Computed values

* amorphous In-Ga oxide (In:Ga = 1:1), Ga atom (bonded to 4 O at 1.84 to 1.87 Å), defect-free, quenched sample 5: LAK on r2SCAN geometries (remark: such values missed their lab check; a learned potential made the glass) ⁷¹Ga quadrupolar coupling constant C_Q -19.0 MHz